DFT results

When a (100)-oriented surface of NbNiSi2 [#129] (8.9 Å thick) is calculated with PBEsol, the mean nearest-neighbor separation is 2.395 Å, the geometric slab thickness excluding atomic radii is 7.189 Å and the shortest interatomic distance d_min is 2.204 Å.
When a (11-20)-oriented surface of RbK3Na2As2 [#156] (10.6 Å thick) is calculated with HSE06, the mean nearest-neighbor separation is 3.155 Å, the geometric slab thickness excluding atomic radii is 9.145 Å and the shortest interatomic distance d_min is 2.827 Å.
When a (10-10)-oriented surface of Y3MnAl3Si2 [#189] (11.8 Å thick) is calculated with PBEsol (remark: not the ground state), the mean nearest-neighbor separation is 2.688 Å, the geometric slab thickness excluding atomic radii is 10.67 Å and the shortest interatomic distance d_min is 2.600 Å.
When a (001)-oriented surface of RuNiGeSi [#4] (9.3 Å thick) is calculated with r2SCAN, the mean nearest-neighbor separation is 2.370 Å, the geometric slab thickness excluding atomic radii is 7.677 Å and the shortest interatomic distance d_min is 2.320 Å.
We ran r2SCAN on the (10-10) surface of ZrNiAuAl [P-3m1] (7.4 Å film) and found that its mean nearest-neighbor separation is 2.538 Å, its geometric slab thickness excluding atomic radii is 6.212 Å and its shortest interatomic distance d_min is 2.422 Å.
We ran PBEsol on a (110)-oriented surface of RhPtNi2 [#99] (3.8 Å thick) and found that its mean nearest-neighbor separation is 2.395 Å, its geometric slab thickness excluding atomic radii is 1.901 Å and its shortest interatomic distance d_min is 2.319 Å.
When the (001) surface of Na2CdSiSe4 [I-42m] (9.9 Å film) is calculated with HSE06, the mean nearest-neighbor separation is 2.521 Å, the geometric slab thickness excluding atomic radii is 9.472 Å and the shortest interatomic distance d_min is 2.267 Å.
When a (010)-oriented surface of Au4Cu5Zn [#12] (7.7 Å thick) is calculated with r2SCAN, the mean nearest-neighbor separation is 2.609 Å, the geometric slab thickness excluding atomic radii is 5.957 Å and the shortest interatomic distance d_min is 2.576 Å.
When a freestanding sheet of MoSSe [#51] (2 monolayers) is calculated with HSE06+D3, the mean nearest-neighbor separation is 2.421 Å, the vertical height h between the lowest and highest atoms is 9.806 Å and the mean interlayer d-spacing is 6.462 Å.
We ran r2SCAN on a (001)-oriented surface of Sc3Te4 [#12] (12.6 Å thick) and found that its mean nearest-neighbor separation is 2.801 Å, its geometric slab thickness excluding atomic radii is 12.09 Å and its shortest interatomic distance d_min is 2.660 Å.
We ran r2SCAN on a (100)-oriented surface of PtAu3In2 [#12] (12.7 Å thick) and found that its mean nearest-neighbor separation is 2.731 Å, its geometric slab thickness excluding atomic radii is 11.72 Å and its shortest interatomic distance d_min is 2.681 Å.
When a (001)-oriented surface of TaNiGe [#62] (3.6 Å thick) is calculated with r2SCAN, the mean nearest-neighbor separation is 2.415 Å, the geometric slab thickness excluding atomic radii is 2.411 Å and the shortest interatomic distance d_min is 2.310 Å.